First-principles data

SrZn2F6 [C2/m] by r2SCAN → elastic constant (C44) 29.7 GPa, elastic constant (C55) 35.7 GPa, elastic constant (C66) 12.1 GPa, elastic constant (C15) 8.0 GPa, elastic constant (C25) 10.6 GPa, elastic constant (C35) -11.8 GPa
EuPt4In [F-43m] by r2SCAN → interband ε2 (0.5 eV) 63, interband ε2 (0.75 eV) 61, interband ε2 (1 eV) 40, interband ε2 (1.25 eV) 27, interband ε2 (1.5 eV) 22, interband ε2 (2 eV) 26
AlAg9S6 [P1, no. 1] by HSE06 → calculated least direct gap 1.01 eV, calculated band gap with spin-orbit coupling 0.96 eV
SnLa6P4 [Cmcm, no. 63] by r2SCAN+rVV10 → bulk modulus 64 GPa